DFT-LDA gives Ba2N [R-3m] a DOS within ~0.2 eV of E<sub>F</sub> of 0.667 states/eV per atom and an average Fermi velocity of 2.751 10⁵ m/s.

DFT-LDA predicts that ordered MgMnS0.5Se0.5Te [P4mm, tetragonal] (on the lattice of Mg2Zn2SSeTe2) has a DOS within ~0.2 eV of E<sub>F</sub> of 0.132 states/eV per atom, a degree of spin polarisation around E<sub>F</sub> of -14.18 % and a largest on-site spin moment of 4.798 μ_B.

MS2 gives Au3Zn [R-3m] a DOS within ~0.2 eV of E<sub>F</sub> of 0.281 states/eV per atom and an average Fermi velocity of 10.51 10⁵ m/s.

DFT-LDA gives PbRu2SnO6 [P4/mmm] a DOS within ~0.2 eV of E<sub>F</sub> of 0.957 states/eV per atom.

GGA-PBE gives rhombohedral Hf<sub>5</sub>Al<sub>2</sub>C<sub>3</sub> [R-3m, rhombohedral] a DOS within ~0.2 eV of E<sub>F</sub> of 0.270 states/eV per atom.

GGA-PBE predicts that Mn2HgTe3 [Imm2] (remark: not the ground state; doubtful) has a DOS within ~0.2 eV of E<sub>F</sub> of 0.172 states/eV per atom and a degree of spin polarisation around E<sub>F</sub> of -20.25 %.

GGA-PBE gives rhombohedral AsRuO<sub>3</sub> [R3m, rhombohedral] (+1.6% biaxial strain in (0001), no Poisson relaxation) a DOS within ~0.2 eV of E<sub>F</sub> of 0.640 states/eV per atom.

PBE+rVV10L gives hexagonal MoReSe<sub>4</sub> [P-6m2, hexagonal] a DOS within ~0.2 eV of E<sub>F</sub> of 0.545 states/eV per atom.